First-principles data

When a Sb<sub>Se</sub> center in Cu<sub>3</sub>POSe<sub>3</sub> in Cm is calculated with r²SCAN, against HSE06's band edges, the acceptor ionisation energy (E<sub>A</sub> − E<sub>V</sub>) is 0.88 eV and the deepest defect level measured from the nearest band edge is 0.39 eV.
When CoSi<sub>26</sub>C<sub>27</sub> in F-43m is calculated with r2SCAN, the magnetic moment per atom is 0.02 Bohr magnetons per atom.
When Ti<sub>16</sub>Ge<sub>8</sub>Si<sub>24</sub>C in P1 (without spin polarization) is calculated with r2SCAN, the ΔH<sub>f</sub> is -0.42 eV/atom.
We ran r2SCAN on GdNiGe<sub>3</sub> in Cmmm and found that its maximum local moment m<sub>max</sub> is 7.10 μ_B, its magnetisation μ<sub>0M</sub> is 0.00 T, its modulus of the electron spin polarization P(E<sub>F</sub>) is 0.00 % and its ferromagnetic stabilization energy relative to the lowest competing magnetic order is -8 meV per magnetic atom.
When a (01-1)-oriented Ca<sub>16</sub>HfGe<sub>15</sub>O<sub>48</sub> surface in P-1 is calculated with r2SCAN, the surface energy per unit area is 1.37 J m⁻².
When Cs2Cu2ThS4 in C2/m is calculated with r2SCAN, the V/N is 26.1 Å³/atom.
When ZnHfN<sub>2</sub> in Pna2<sub>1</sub> is calculated with r2SCAN, the hydrogenic donor binding energy is 56.5 meV, the effective Bohr radius of a hydrogenic donor is 10.9 Å and the static relative permittivity ε<sub>r</sub> screening a point charge is 11.6.
We ran the study of adsorption in HSE06+D4 (starting from r²SCAN's structures) on the (100) surface of PrLuO3 in Pnma (remark: at this coverage) and found that its H adsorption energy (HSE06+D4) is 0.395 eV.
When a neutral V<sub>Ga</sub> center in InGa<sub>7</sub>As<sub>8</sub> in F-43m is calculated with r2SCAN, the net magnetic moment of the vacancy supercell relative to the pristine supercell is 0.00 μ_B.
We ran r2SCAN on D03 Fe<sub>3</sub>Ge and found that its lowest formation energy of an A<sub>B</sub> + B<sub>A</sub> antisite defect pair is 0.28 eV.
We ran HSE06 on Ca<sub>2</sub>MnGe<sub>2</sub>O<sub>7</sub> in P-42<sub>1</sub>m and found that its ΔH<sub>f</sub> is -2.27 eV/atom.
We ran r2SCAN on a (211)-oriented ZrPt<sub>2</sub>Cu surface in P4/mmm and found that its surface energy per unit area is 1.53 J m⁻².